Within DFT-LDA, LiCsB2C14 (Pmmm) is found to have an E_f of -0.10 eV per atom.
Within r2SCAN+D4, BiAl2O3F3 (P31m) is found to have an E_f of -3.06 eV per atom.
Within r2SCAN meta-GGA, Ta55Sb8Se10 (C2) is found to have an E_f of -0.23 eV per atom.
potassium silver aluminum telluride (K2AgAl13Te20) (P1) was studied in r2SCAN+rVV10, where its E_f equals -0.59 eV per atom.